Ba₂SbAsO₇ [Imma] by r2SCAN meta-GGA => mean distance from As to its 6 nearest neighbours 1.880 Å
K₂Li₄BiAs [Pmm2] by HSE06 hybrid DFT => mean distance from As to its 6 nearest neighbours 2.646 Å